DFT results

L12 Cu$_{3}$Au, (111) slab, 6.4 Å thick by optB86b-vdW (remark: doubtful: the k-mesh, or the interpolation on it, may be too coarse) → work function 5.12 eV